Calculated properties

ZnNi₃O₄ in R-3m, (0001)-plane biaxial strain: +2%, cell clamped out of plane by PBEsol → maximum atom-resolved spin moment 1.303 μB, strain energy per atom 9.576 meV per atom, half-trace of the in-plane stress tensor (compression negative) 8.605 GPa